First-principles data

* amorphous Ga-Zn-O with Ga:Zn = 2:1, Ga atom (bonded to 4 O; 4.00 Å from the defect) at interstitial H (charge -1; as H on metal; nearest metals Zn at 1.6 Å, Ga at 1.9 Å, Ga at 2.9 Å, Ga at 2.9 Å and Ga at 3.0 Å): HSE06 on r²SCAN geometries (remark: such values missed their lab check; a learned potential made the glass; usually not the lowest form at this charge) ⁷¹Ga NMR quadrupolar coupling parameter C_Q 21.2 MHz
* amorphous Ga-Zn-O with Ga:Zn = 5:1, Ga atom (neighbours O at 1.84, 1.86, 1.87 and 1.94 Å; nearest metal Ga at 2.97 Å; 2.35 Å from the defect) at interstitial H (charge +1; as a hydroxyl; nearest metals Ga at 2.3 Å, Ga at 2.8 Å, Ga at 2.9 Å, Zn at 2.9 Å and Ga at 3.1 Å): HSE06 on r²SCAN geometries (remark: such values missed their lab check; a learned potential made the glass) ⁷¹Ga NMR quadrupolar coupling parameter C_Q -14.7 MHz, EFG tensor asymmetry 0.87
* amorphous Ga2O3, Ga atom (bonded to 5 O; 3.41 Å from the defect) at interstitial H (charge -1; as a hydroxyl; nearest metals Ga at 2.4 Å, Ga at 2.5 Å, Ga at 2.6 Å, Ga at 2.6 Å and Ga at 2.9 Å): DFT-r2SCAN (remark: such values missed their lab check; a learned potential made the glass; metals trap two of the electrons; includes a lasting rearrangement of the glass; the sign means little, as η is near 1) ⁷¹Ga NMR quadrupolar coupling parameter C_Q -15.7 MHz, EFG tensor asymmetry 0.94
* non-crystalline In–Ga–Zn oxide with [In]:[Ga]:[Zn] = 1:3:6, Ga atom (with a share of the trapped electrons; neighbours O at 1.88, 1.90 and 1.90 Å; nearest metal Ga at 2.39 Å; 1.27 Å from the defect) at an O vacancy with one H 3.7 Å away (charge -1; as H on metal; the missing O was bonded to 1 Ga and 3 Zn; the metals nearest to the vacant site are Ga at 1.3 Å, Ga at 1.7 Å, Zn at 2.3 Å, Zn at 3.3 Å and Zn at 3.4 Å): HSE06 on r²SCAN geometries (remark: such values missed their lab check; a learned potential made the glass; metals trap two of the electrons, and in HSE06 such forms are almost never as stable as charge +1) ⁷¹Ga NMR quadrupolar coupling parameter C_Q -20.4 MHz, EFG tensor asymmetry 0.52
* amorphous In-Ga-Zn oxide (In:Ga:Zn = 1:4:1), Ga atom (bonded to 5 O; to 4 O without the defect; 3.77 Å from the defect) at interstitial H (charge -1; as H on metal; nearest metals Ga at 1.6 Å, Ga at 1.8 Å, Zn at 2.8 Å, Ga at 3.1 Å and In at 3.2 Å): LAK on r²SCAN geometries (remark: such values missed their lab check; a learned potential made the glass; usually not the lowest form at this charge) ⁷¹Ga NMR quadrupolar coupling parameter C_Q -11.5 MHz
* amorphous In-Ga oxide (In:Ga = 2:1), Ga atom (neighbours O at 1.82, 1.86 and 1.90 Å; H at 1.53 Å; nearest metal In at 3.00 Å; 1.53 Å from the defect) at an O vacancy holding one H (charge -1; as H on metal; the missing O was bonded to 2 In and 2 Ga; nearest metals In at 1.6 Å, In at 2.0 Å, Ga at 2.2 Å, Ga at 3.0 Å and Ga at 3.3 Å): LAK on r²SCAN geometries (remark: such values missed their lab check; a learned potential made the glass; it may ionize in a larger cell; metals trap two of the electrons, and in HSE06 such forms are almost never as stable as charge +1; includes a lasting rearrangement of the glass) ⁷¹Ga NMR quadrupolar coupling parameter C_Q 24.5 MHz, EFG tensor asymmetry 0.62
* amorphous In-Ga-O with In:Ga = 1:5, Ga atom (neighbours O at 1.86, 1.89 and 1.90 Å; H at 1.54 Å; nearest metal Ga at 3.09 Å; 1.54 Å from the defect) at an O vacancy holding one H (charge -1; as H on metal; the missing O was bonded to 3 Ga; nearest metals Ga at 1.7 Å, Ga at 1.8 Å, Ga at 2.2 Å, In at 3.2 Å and Ga at 3.4 Å): HSE06 on r²SCAN geometries (remark: such values missed their lab check; a learned potential made the glass; metals trap two of the electrons, and in HSE06 such forms are almost never as stable as charge +1) ⁷¹Ga NMR quadrupolar coupling parameter C_Q -15.8 MHz, EFG tensor asymmetry 0.89
* amorphous In-Ga-O with In:Ga = 1:2, Ga atom (bonded to 4 O; 3.03 Å from the defect) at interstitial H (charge -1; as a hydroxyl; nearest metals Ga at 2.5 Å, In at 2.7 Å, Ga at 2.8 Å, Ga at 3.0 Å and In at 3.1 Å): DFT-r2SCAN (remark: such values missed their lab check; a learned potential made the glass; metals trap two of the electrons, and in HSE06 such forms are almost never as stable as charge +1) ⁷¹Ga NMR quadrupolar coupling parameter C_Q 13.6 MHz, EFG tensor asymmetry 0.81
* InGaZnO4 (amorphous, quench rate = 3 K/ps), Ga atom (bonded to 4 O at 1.80 to 1.89 Å), defect-free quenched configuration #6: LAK on r²SCAN geometries (remark: such values missed their lab check; a learned potential made the glass) ⁷¹Ga NMR quadrupolar coupling parameter C_Q 21.6 MHz
* amorphous In-Ga-O with In:Ga = 1:1, Ga atom (bonded to 5 O; to 6 O without the defect; 3.30 Å from the defect) at interstitial H (charge +1; as a hydroxyl; nearest metals Ga at 2.3 Å, Ga at 2.5 Å, In at 2.7 Å, In at 2.8 Å and Ga at 3.3 Å): HSE06 on r²SCAN geometries (remark: such values missed their lab check; a learned potential made the glass; includes a lasting rearrangement of the glass; the sign means little, as η is near 1) ⁷¹Ga NMR quadrupolar coupling parameter C_Q -21.1 MHz
* non-crystalline In–Ga–Zn oxide with [In]:[Ga]:[Zn] = 1:2:1, Ga atom (bonded to 5 O; 3.81 Å from the defect) at interstitial H (charge -1; as a hydroxyl; nearest metals Ga at 2.5 Å, In at 2.7 Å, In at 3.0 Å, Ga at 3.1 Å and Zn at 3.1 Å): HSE06 on r²SCAN geometries (remark: such values missed their lab check; a learned potential made the glass; it may ionize in a larger cell; metals trap two of the electrons, and in HSE06 such forms are almost never as stable as charge +1) ⁷¹Ga NMR quadrupolar coupling parameter C_Q 14.7 MHz
* amorphous Ga-Zn oxide (Ga:Zn = 1:1), Ga atom (bonded to 4 O; 3.17 Å from the defect) at interstitial H (charge +1; as a hydroxyl; nearest metals Zn at 2.2 Å, Zn at 2.5 Å, Ga at 2.7 Å, Zn at 2.7 Å and Ga at 2.8 Å): LAK on r²SCAN geometries (remark: such values missed their lab check; a learned potential made the glass; includes a lasting rearrangement of the glass) ⁷¹Ga NMR quadrupolar coupling parameter C_Q -26.6 MHz